formula; symmetry; theory; remark; result
LiMgPtSn; F-43m; DFT-r2SCAN; -; "mean density of states in a window of roughly ±0.2 eV centred on E_F 0.258 states/eV per atom; average electron speed at the Fermi level 10.10 10⁵ m/s"
SnTiS2Se2; P3m1; DFT (LDA); -; softest optical mode frequency at q = 0 (negative if unstable) 29.28 cm⁻¹
WSe3; Pm-3m; DFT-r2SCAN; doubtful: it includes the strain energy of another functional's geometry; formation enthalpy 0.22 eV/atom
GaScAl2O6; I-42m; DFT-PBEsol; without LO-TO splitting; ω_max(Γ) 1017 cm⁻¹